Task: estimate the r2SCAN result for an O atom (bonded to 1 In and 3 Zn; 3.90 Å from the defect) at an O vacancy (charge +2; the missing O was bonded to 4 Zn; nearest metals Zn at 1.9 Å, Zn at 2.3 Å, Zn at 2.3 Å, Zn at 2.6 Å and Zn at 3.1 Å) in non-crystalline In-Zn oxide of metal composition In:Zn = 1:5 (remark: not checked against measurements; a learned potential made the glass; without the cell's charged background, about 0.2 eV higher per unit of positive charge; with the core hole its sign may differ).
Answer: initial-state contribution to the O 1s binding energy shift from the average over O atoms in the defect-free film 0.36 eV and O 1s BE shift (initial state only, same atom, defective minus pristine) -0.20 eV

Q: What does transition-state theory on optB88-vdW//r2SCAN+rVV10 give for the reaction O-H* + AlMe2(OiPr) → O-AlMe2* + iPrOH (AlMe2(OiPr) = isopropoxodimethylaluminium) at a full inhibitor layer of (dimethylamino)trimethylsilane (bound by SiMe3(NMe2) + H* → SiC3H9* + C2H7N; 2.8 per nm²), less one molecule per cell, on a-SiO2 with a surface OH coverage of 4.1 per nm² (A = 1.45 nm², P = 10 Pa) (remark: not checked against measurements; one patch of a glass that a learned potential made; the slab has a lower form; with estimated vibrations)?
A: The kB T² d ln k_des/dT for the gaseous product at 250 °C is 0.63 eV and the log10 k_des (k_des in s⁻¹) for the gaseous product at 250 °C is 10.9.

Task: estimate the LDA result for parallel-aligned 2L InSe under interlayer sliding from AbbA-BccB to AbbA-CaaC stacking (strain: +2% biaxial, stacking order: bottom → top, anions: uppercase) (remark: not checked against measurements; the LDA lacks long-range dispersion).
Answer: Eb 10.86 meV/Å²

Q: What does LAK + Boltzmann transport with a constant mean free path give for Hf2NiP (P21/m) (after r2SCAN structural relaxation, unit cell with b < a < c) (remark: not checked against measurements)?
A: The orbital MR (B ⊥ I, Bλ = 100 T nm, three-axis average) is 1.8 %, the orbital MR (B ⊥ I, Bλ = 1000 T nm, three-axis average) is 52 %, the orbital Δρ/ρ (B ∥ I, three-axis average, Bℓ = 100 T nm) is 0.90 % and the orbital Δρ/ρ (B ∥ I, three-axis average, Bℓ = 1000 T nm) is 22 %.